First-principles data

[r2SCAN] TlLa2N(001) in Cmcm: surface energy = 0.72 J/m²
[r2SCAN] NeTa54 in P-4m2, spin-unpolarized: density = 16.40 g/cm³, cohesive energy = 7.69 eV/atom, states at Fermi level = 1.118 per eV per atom
[r2SCAN] Na3Ba9Rh2 in P-3m1: bulk modulus = 11 GPa
[r2SCAN] GaCoTh in P-62m: volume = 18.5 Å³ per atom
[the study of adsorption in HSE06 (starting from r2SCAN's structures)] InCu5Ca(0001) in R-3m: adsorption energy of COOH by HSE06 = -1.64 eV, adsorption energy of COOH less that of HCOO by HSE06 = 0.997 eV, adsorption energy of HCOO by HSE06 = -2.64 eV
[HSE06] PdMgF6 in R-3: theoretical least direct gap = 4.22 eV
[r2SCAN+rVV10] LuTa3O9 in P21/m, (10-2) surface: surface energy = 1.16 J/m²
[r2SCAN] Ca2InN in Cmcm, (001) surface: adsorption energy of whole N2 in r2SCAN = -0.26 eV
[r2SCAN] ScGaB2O6(10-14) in R-3: ionization potential = 7.35 eV
[r2SCAN] AuBe5-type Ni5U, neutral Ni vacancy defect, Ni-rich: formation energy = 1.29 eV
[r2SCAN] Cs10AsPS8Cl4 in Imm2, (101) surface: surface energy = 0.14 J/m²
[r2SCAN] BaB4S7 in Pmn2_1: bulk modulus = 70 GPa
[HSE06] InGaTe in P3m1: theoretical band gap = 0.00 eV
[HSE06] CdMgTeS in P3m1: volume = 28.9 Å³ per atom
[r2SCAN] TaTe4 (tantalum tetratelluride) in P4/mcc: shear modulus = 23 GPa, Young's modulus = 58 GPa
[r2SCAN] PbCo16Ti7Ge8 in Fm-3m: theoretical band gap = 0.00 eV